Compound & Symmetry & Case & Functional & Result \\
\hline
BiTl$_2$O$_5$ & C2/c, monoclinic & -1.5% uniaxial strain along [100] & DFT-r2SCAN & average DOS within approximately ±0.4 eV of the Fermi level 0.192 states/eV per atom; E$_{strained}$ − E$_{unstrained}$ 0.527 meV/atom; σ$_{uniaxial}$ (tensile > 0) -0.634 GPa \\
PF3 & P63 & at 4 GPa & r²SCAN+D3(BJ) & atomic volume 12.9 Å³/atom \\